Calculated properties

Crystal; Case; Functional; Remark; Lower limit of log10 of the uptake rate on Cu(111) over that on HfO2 (250 °C); Lower limit of log10 of the uptake rate on Cu(111) over that on HfO2 (350 °C)
clean copper (111) versus OH-terminated amorphous HfO2 (6.7 OH/nm²); initial uptake of (cyclopentadienyl)trimethoxohafnium with no inhibitor, 10 Pa precursor partial pressure; transition-state theory on r²SCAN+rVV10 (no better than guessing on published processes); "this method missed its lab check on sticking probabilities; first steps on ideal surfaces, not a film's selectivity; one patch of a glass that a learned potential made; the limits are for a further step that takes 1 s or no time; this approach missed its lab check on selectivity; uptake on HfO2 may be too high"; -2.5; -4.4